DFT results

Formula; Space group; System; Method; Work function [eV]
Nb2RuIr3; Cmmm; (151) surface; r2SCAN meta-GGA; 4.7
Ni3B; Pnma; (111) surface, nonmagnetic calculation; r2SCAN meta-GGA; 4.7
CuAsTe; Pnma; (010) surface; r2SCAN+rVV10; 5.0
delta-Pd2Al3; -; (11-20) surface; r2SCAN meta-GGA; 4.8
Ti4CN2; Cmcm; (130) surface; r2SCAN+rVV10; 3.5
Sc3Cu4Si4; Immm; (121) surface; r2SCAN meta-GGA; 4.3
Ti6N; P-31m; (11-21) surface; r2SCAN meta-GGA; 4.0
SrAg; Pnma; (001) surface; r2SCAN meta-GGA; 2.5
NbMoB; Cmcm; (001) surface; r2SCAN meta-GGA; 3.8
Ba3PdZn2; Pnma; (100) surface; r2SCAN meta-GGA; 2.5
Ca2Pd3Ge; R-3m; (11-26) surface; r2SCAN+rVV10; 3.3
Mo5GeB2; I4/mcm; (001) surface; r2SCAN meta-GGA; 4.5
Mg2Ag6Ga3; P-1; (11-1) surface; r2SCAN meta-GGA; 4.1
ZrAsTe; Immm; (011) surface; r2SCAN meta-GGA; 5.1
Zr3BiN; Cmcm; (130) surface; r2SCAN meta-GGA; 3.7
Sc2Co2Al; Immm; (011) surface; r2SCAN meta-GGA; 3.4